Simulation summary

At the RPBE//rev-vdW-DF2 level, the reaction Ir(EtCp)(CO)2* → Ir(EtCp)(CO)* + CO* on Ir(111) (remark: an adsorbate's ring lies on the surface, and has nearly left its metal; the top lies below the separated reactants or products) shows an activation barrier from the adsorbed reactant of -0.22 eV.
At the rev-vdW-DF2 level, the reaction OH* → H* + O* on Al/Cu-terminated η2-CuAl(001) (axes b < c < a) (remark: this method missed its lab check) shows an activation barrier from the adsorbed reactant of 0.95 eV.
At the optB88-vdW//rev-vdW-DF2 level, the reaction Ru(cymene)(chd)* → Ru(cyclo[CH2CHCHCHCHCH])(cymene)* + H* on Ru(10-15) precovered with 5.9 NH per nm² (1.69 nm² cell, chd: 1,3-cyclohexadiene, cymene: p-cymene) (remark: the same calculation in rev-vdW-DF2 missed its lab check on clean surfaces' barriers; the layer rearranges into a higher form than its reference, and a lower one may exist; an adsorbate's ring lies on the surface, and has nearly left its metal; an adsorbed state may be short-lived; the search may have missed a lower arrangement of the layer) shows an activation barrier from the adsorbed reactant of 0.27 eV.
According to RPBE//rev-vdW-DF2, the reaction HCOOH* → HCO* + OH* on Rh(111) precovered with 1.3 hfac per nm² (1.57 nm² cell, hfac: hexafluoroacetylacetonate) (remark: the barrier may be too high, as the path starts above the reactants' lowest state) has an activation barrier from the adsorbed reactant of 0.82 eV and a reverse activation barrier from the separately adsorbed products of 0.56 eV.
At the optB88-vdW//rev-vdW-DF2 level, the reaction Mo((CH3)3CN)2Cl2* → Mo(CH3C(CH2)(CH3)N)((CH3)3CN)Cl2* + H* on Mo(110) precovered with 3.4 C2H5 per nm² (lateral cell area: 1.75 nm²) (remark: the same calculation in rev-vdW-DF2 missed its lab check on clean surfaces' barriers; it may split as it lands) shows an activation barrier from the adsorbed reactant of 0.90 eV.
According to optB88-vdW//rev-vdW-DF2, CHNH2* → NH2* + CH* on Al-terminated NiAl(100) (remark: the same calculation in rev-vdW-DF2 missed its lab check) has an activation barrier from the adsorbed reactant of 0.83 eV.
At the optB88-vdW//rev-vdW-DF2 level, the reaction CH3CHCH2N(CH3)CH3* → CH3CHCH2* + N(CH3)2* on Al/Cu-terminated θ-CuAl2(101) (remark: the same calculation in rev-vdW-DF2 missed its lab check) shows an activation barrier from the adsorbed reactant of 1.10 eV.
According to RPBE//rev-vdW-DF2, decomposition of SiH3N(CH3)2* to N(CH3)2* + SiH3* on t-MoSi2(112) with Si termination and a precoverage of 19.4 Mo/nm² (lateral cell area: 1.24 nm²) (remark: the surface itself rearranges; the layer rearranges into a lower form than its reference; an adsorbed state may be short-lived; it may split as it lands; the barrier may be too high, as the path starts above the reactants' lowest state; the layer rearranges into a higher form than its reference, and a lower one may exist) has an activation barrier from the adsorbed reactant of 1.58 eV.
At the optB88-vdW//rev-vdW-DF2 level, the reaction NiHCl* → NiCl* + H* on Al-terminated Ni2Al3(10-11) (remark: the same calculation in rev-vdW-DF2 missed its lab check) shows an activation barrier from the adsorbed reactant of 0.38 eV.
According to rev-vdW-DF2, the reaction Sc(Me-amd)3* → Sc(Me-amd)2* + Me-amd* on Al/Sc-terminated Al3Sc(111) precovered with 10.3 Sc per nm² (2.03 nm² cell, Me-amd: N,N'-dimethylacetamidinate) (remark: this method missed its lab check on clean surfaces' barriers; the surface itself rearranges; the program warned about an electronic state) has an activation barrier from the adsorbed reactant of 0.24 eV, an energy of the transition state relative to the gas-phase reactant of -6.82 eV and an energy of the transition state less that on the clean surface, both relative to the gas of -4.38 eV.